Q: What does r²SCAN+rVV10 give for an interstitial Pt atom (Pt<sub>i</sub>) in cristobalite-like GeSe<sub>2</sub> (I-42d)?
A: The Bader charge of the Pt atom (defect charge +2) is 0.06 e, the Bader charge of the Pt atom (defect charge +1) is -0.04 e, the Bader charge of the Pt atom (defect charge 0) is -0.17 e and the Bader charge of the Pt atom (defect charge -2) is -0.19 e.